Simulation summary

Calculations on a neutral O interstitial defect in Pt5Zn6 (space group Immm) (33-site supercell, μ_Zn at the Zn-rich limit) with optB88-vdW (remark: doubtful: it includes the strain energy of another functional's geometry) yield an E_f of -1.07 eV.
Calculations on a neutral Sc-on-Hf antisite in Sc4HfNi5 (space group P4/mmm) (40-atom supercell, referenced to the pure elements) with SevenNet-l3i5 (machine-learned potential) yield an E_f of -0.12 eV.
Calculations on a neutral Cd-on-Sn antisite in ordered Cd1.5Zn0.5SnO4 (space group Imm2) (28-atom supercell, referenced to the pure elements) with MACE-MPA-0 (machine-learned potential) yield an E_f of 3.88 eV.
With HSE06, we obtain for a neutral native Si interstitial in Zr3TiWSi3 (space group P-6c2) (32-atom supercell, referenced to the pure elements) (remark: doubtful: it includes the strain energy of another functional's geometry) an E_f of 0.18 eV.
With r²SCAN, we obtain for a neutral Ag-on-Ga antisite in AgCu2GaS4 (space group Pmn21) (32-atom supercell, referenced to the pure elements) an E_f of 2.70 eV.
Calculations on a neutral P vacancy in Y4AsP2 (space group P21/m) (28-atom cell, from the pure elements) with r2SCAN-L (remark: doubtful: it includes the strain energy of another functional's geometry) yield an E_f of 4.13 eV.
With HSE06+D3(BJ), we obtain for a neutral missing W atom (site 2 of 2) in TaW3S8 (space group Imm2) (24-atom supercell, referenced to the pure elements) (remark: doubtful: it includes the strain energy of another functional's geometry) an E_f of 6.05 eV.
With SOGGA, we obtain for a neutral Ga-on-Sc antisite (17-fold site) in Sc3Cu6Ga5 (space group C2/m) (28-atom supercell, referenced to the pure elements) (remark: doubtful: it includes the strain energy of another functional's geometry) an E_f of 2.30 eV.
Calculations on a neutral missing C atom (next to 3 Hf and 3 Zr) in Hf2ZrC3 (space group C2/m) (24-atom supercell, referenced to the pure elements) with r2SCAN+SOC (remark: doubtful: it includes the strain energy of another functional's geometry) yield an E_f of 1.74 eV.
Calculations on a neutral Zr-on-Ta antisite in ScZrTaO6 (space group P42nm) (36-atom supercell, referenced to the pure elements) with r2SCAN+rVV10 (remark: doubtful: it includes the strain energy of another functional's geometry) yield an E_f of 1.33 eV.
Calculations on a neutral Pt-on-Al antisite in PtCu3Al (space group R3m) (35-atom supercell, referenced to the pure elements) with HSE06 (remark: doubtful: it includes the strain energy of another functional's geometry) yield an E_f of -1.99 eV.
With LDA, we obtain for a neutral Hg-on-Se antisite (next to 1 Mg and 3 Zn) in MgHgZnSe3 (space group P3m1) (24-atom supercell, referenced to the pure elements) an E_f of 2.94 eV.
With HSE06, we obtain for a neutral Ni-on-Al antisite (next to 6 Al, 6 Ni and 2 Rh) in RhNi4CuAl6 (space group Amm2) (24-atom supercell, referenced to the pure elements) (remark: doubtful: it includes the strain energy of another functional's geometry) an E_f of 1.59 eV.
Calculations on a neutral Si-on-Ge antisite in CaIr2SiGe (space group I4mm) (25-atom cell, from the pure elements) with MS1 (remark: doubtful: it includes the strain energy of another functional's geometry) yield an E_f of -0.29 eV.
With PBEsol, we obtain for a neutral Zn-on-vanadium antisite in V2Ir3Zn (space group P4/mmm) (24-atom supercell, referenced to the pure elements) an E_f of 0.77 eV.
Calculations on a neutral missing Mg atom in MgRuO4 (space group Pnc2) (24-atom supercell, referenced to the pure elements) with LDA (remark: doubtful: it includes the strain energy of another functional's geometry) yield an E_f of 7.02 eV.
Calculations on a neutral Zr vacancy in HfZrO4 (space group I41/a) (24-atom cell, from the pure elements) with SevenNet-0+D3(BJ) (machine-learned potential) yield an E_f of 15.62 eV.
Calculations on a neutral missing Pt atom (5-fold site) in Ca2RuPt3Si4 (space group P-4m2) (30-atom supercell, referenced to the pure elements) with MS-B86bl (remark: doubtful: it includes the strain energy of another functional's geometry) yield an E_f of 3.00 eV.
With r2SCAN+D4, we obtain for a neutral In-on-Ga antisite in famatinite-type In0.75Ga0.25As (32-atom supercell, referenced to the pure elements) (remark: doubtful: it includes the strain energy of another functional's geometry) an E_f of 0.11 eV.
Calculations on a neutral C vacancy (site 2 of 3) in Sc8C5 (space group C2/m) (26-atom cell, Sc-rich) with PBEsol yield an E_f of 0.22 eV.
Calculations on a neutral missing Zr atom in ZrAu6Ag (space group C2/m) (32-atom supercell, referenced to the pure elements) with PET-MAD-S 1.6 (machine-learned potential) yield an E_f of 2.66 eV.
With r²SCAN, we obtain for a neutral As vacancy in RbK2Cu3As2 (space group R-3m) (32-atom cell, from the pure elements) an E_f of 3.48 eV.
Calculations on a neutral native Te interstitial in SrCuTeO6 (space group P312) (27-atom supercell, referenced to the pure elements) with r2SCAN+D3(BJ)-ATM (remark: doubtful: it includes the strain energy of another functional's geometry) yield an E_f of -3.91 eV.
Calculations on a neutral missing In atom (site 6 of 7) in In7NP3As3 (space group Imm2) (28-atom supercell, referenced to the pure elements) with PBEsol yield an E_f of 4.06 eV.